Calculated properties

Task: estimate the HSE06+D3(BJ) result for AlIn7P3As2Sb3 (#6) (remark: doubtful: it includes the strain energy of another functional's geometry).
Answer: energy of mixing from In8P3As2Sb3 and Al8P3As2Sb3 in the Pm structure -3.820 meV/atom

Q: What does r²SCAN+D3(BJ) give for a 2D slab of Bi2Sb4Se6Te3 (#12) (thickness of 2 layers)?
A: The mean distance to the nearest neighbour is 2.863 Å, the height between the outermost atoms is 17.19 Å and the mean spacing of the layers is 9.930 Å.

Task: estimate the PET-MAD-S 1.6 (machine-learned potential) result for the (110) surface of W (Im-3m) (13.4 Å film).
Answer: surface energy 3.51 J/m2
Measurements on W (Im-3m) find a mean surface energy of 2.9 J/m².

Q: What does DFT (PBE) give for a neutral vacancy on the W sublattice (next to 4 S and 2 Se) in a sheet of W3S5Se (calculated in a cell of 27 atoms) (remark: doubtful)?
A: The work function is 5.12 eV.